Crystal  System  Theory  Remark  E(layer 3, under a dimer row) − E(layer 9) [eV]
clean Si(001)-2×1, with its top layer of As  neutral Pb atom on Si's site, 2.36 nm² cell  ωB97M-V//r2SCAN+rVV10  r2SCAN+rVV10 missed its lab check; includes a rearrangement of the surface  0.40